α-cristobalite SiO2(101) with 4.9 single silanols per nm², reaction O-Co(acac)2* + H2O → O-Co(OH)(acac)* + Hacac (co-reactant's ligand exchange; following O-H* + Co(acac)3 → O-Co(acac)2* + Hacac; the grafted Co is bonded to one O and one OH of the surface), 1.63 nm² cell by rev-vdW-DF2//r²SCAN+rVV10 (remark: r2SCAN+rVV10 missed its lab check on barriers; a lower path may exist; a spin crossing wasn't calculated; a structure isn't fully relaxed; its electronic state is in doubt) → overall barrier (largest rise from any state to a later one, desorption included) 2.58 eV